formula	symmetry	functional	computed band gap Eg [eV]
rhombohedral Cs3SbTe3	R3m, rhombohedral	WC	1.26